An unsupported (101) film with a thickness of 0.39 nm, made of tetragonal Ta2Si (I4/mcm, #140) (6-atomic-layer slab, Ta-terminated on both sides, unrelaxed spacing of 0.34 Å to the subsurface Si layer) was studied in PBEsol on rescaled r²SCAN geometries (remark: this method missed its lab check on elements' work functions), where its work function equals 4.23 eV.
the ligand exchange reaction [Ce(H2O)8]³⁺ + NCS⁻ → [Ce(NCS)(H2O)7]²⁺ + H2O in water (ligand, in any protonation state: thiocyanate) was studied in LC-ωPBE-D3(BJ)/SMD//B3LYP-D4 with no outer waters (remark: the same calculation in ωB97M-V/SMD missed its lab check; the method's mean absolute error on like measurements is 10.4 log units), where its log10 of the binding constant at 25 °C equals 3.6.
W on Hf's site in HfO2 (Pca21) (charge +1, spin 1/2, about C1 symmetry, nucleus: Hf with 7 O at 2.03 to 2.26 Å, 3.47 Å from the atom with the most spin) was studied in PBEsol on HSE06 geometries (remark: hardly checked against measurements for such a metal; the electron may be partly the host's own; the isotropic part lacks core polarization), where its isotropic ¹⁷⁷Hf hyperfine coupling a equals 14.6 MHz and its axial ¹⁷⁷Hf hyperfine coupling b (A∥ = a + 2b) equals 0.30 MHz.
The reaction Si-O + H2 → Si-H + H-O of one molecule with one Si-O bond in SiO2 (amorphous, densified) (transition state for one 1.65 Å Si–O bond chosen for a low TS energy, attacked Si bonded to 4 O, leaving O bonded to 2 Si with a bond angle of 124°) was studied in r²SCAN+rVV10 (remark: the glass is a bond-switching model), where its imaginary wavenumber with the rest of the glass held still equals 1168 cm-1, its distance from the attacked Si to the leaving O equals 1.90 Å, its distance from the attacked Si to the molecule's attacking H equals 1.63 Å, its distance from the molecule's attacking H to the transferred H equals 1.07 Å and its distance from the leaving O to the transferred H equals 1.17 Å.